formula	system	method	remark	atoms-in-molecules (AIM) charge of the reacting W atom at the transition state [e]	atoms-in-molecules (AIM) charge of the reacting C atom at the transition state [e]	atoms-in-molecules (AIM) charge of the reacting H atom at the transition state [e]
clean W(110)	reaction Ru(EtCp)2 → C14H17Ru* + H* (by C-H scission; Ru(EtCp)2 = bis(ethylcyclopentadienyl)ruthenium) at a full inhibitor layer of trimethoxy(propyl)silane (bound by Si(nPr)(OMe)3 → SiC5H13O2* + CH2O* + ½ H2; 2.0 per nm²), less one molecule per cell,, 1.48 nm² of surface per supercell	r2SCAN+rVV10	the reference layer relaxed to a lower form	0.35	-0.41	-0.11